compound	symmetry	case	theory	V/N [Å³/atom]
Si<sub>5</sub>C	#156	pressurized to 6 GPa	DFT (r2SCAN)	15.9